formula & space group & system & functional & remark & result \\
\hline
RuO2 & #136 & - & vdW-DF-cx & - & D(E) averaged from about 0.4 eV below to about 0.4 eV above E_F 0.661 states/eV per atom \\
GeSi3H & - & sheet & DFT-r2SCAN & - & CBM depth below vacuum 3.78 eV \\
Al2Zn & #164 & (10-10) face, 12.1 Å film & DFT-PBEsol & - & WF 4.29 eV \\
TaSe2 & P63/mmc & sheet, 1 layer & PBE+D3(BJ) & - & cleavage energy E_cl 0.55 J m⁻² \\
SnZrSe4 & #10 & - & PBE+D3(BJ) & - & lattice parameter a 5.977 Å; unit cell dimension b 3.772 Å; lattice constant c 6.706 Å; crystallographic density D_x 5.779 g/cm^3; mean nearest-neighbor separation 2.698 Å; cell angle beta (conventional cell) 92.17 degrees \\
Ta2CSe & #44 & (010) face, 4.8 Å film & DFT-PBEsol & - & surface energy per unit area 2.33 J m⁻² \\
Fe & Fm-3m & (001) surface, 18.7 Å film & DFT-PBEsol & doubtful & mean nearest-neighbor separation 2.365 Å; vertical distance between the film's topmost and bottommost nuclei 16.86 Å; minimum interatomic distance 2.326 Å \\
NiIrTi2Si2 & #31 & - & MACE-MPA-0 (machine-learned potential) & - & enthalpy of formation -0.92 eV atom⁻¹ \\
Al4Cu2NiIr & #65 & - & rSCAN & - & D(E) averaged from about 0.4 eV below to about 0.4 eV above E_F 0.322 states/eV per atom \\
HgIn2S4 & I41/amd & - & DFT-PBEsol & - & lattice parameter a 7.692 Å; lattice constant c 10.86 Å \\
Bi2O2S & #139 & - & SCAN & doubtful: it includes the strain energy of another functional's geometry & enthalpy of formation -0.93 eV atom⁻¹ \\
ordered Sn0.875Si0.125 & #215 & Sb replacing Si, 1 in 4 & PBEsol+D3(BJ) & - & D(E) averaged from about 0.4 eV below to about 0.4 eV above E_F 0.137 states/eV per atom \\
SnBeAs2 & #160 & (11-20) face, 4.0 Å film & DFT-PBE & - & ionization potential (IP) 5.19 eV \\
PtAl4 & I4/m & (110) surface, 13.1 Å film & DFT-PBE & - & D(E) averaged from about 0.2 eV below to about 0.2 eV above E_F 0.394 states/eV per atom \\
SnPb2Se3 & #164 & (11-20) face, 10.7 Å film & DFT-PBEsol & - & mean nearest-neighbor separation 2.892 Å; vertical distance between the film's topmost and bottommost nuclei 8.426 Å; minimum interatomic distance 2.793 Å \\
C49 TiSi2 & Cmcm & - & DFT-PBEsol & - & D(E) averaged from about 0.2 eV below to about 0.2 eV above E_F 0.262 states/eV per atom \\